Crystal & Symmetry & Theory & Result \\
\hline
Co4RuAl intermetallic & C2/m & r²SCAN & density 8.40 g/cm³; energy above competing phases 142 meV/atom; cohesive energy 4.88 eV/atom; states at Fermi level 0.79 per eV per atom \\
Ca2Pd2Sn intermetallic & Fdd2 & r²SCAN & density 5.90 g/cm³; energy above competing phases -5 meV/atom; cohesive energy 3.94 eV/atom; states at Fermi level 0.20 per eV per atom \\
BiSb2Te3 & P-3m1 & r²SCAN & density 6.68 g/cm³; energy above competing phases 9 meV/atom; cohesive energy 2.52 eV/atom; states at Fermi level 0.02 per eV per atom \\
NbSe2Br2 & P-1 & r²SCAN+rVV10 & density 5.23 g/cm³; energy above competing phases -17 meV/atom; cohesive energy 3.93 eV/atom \\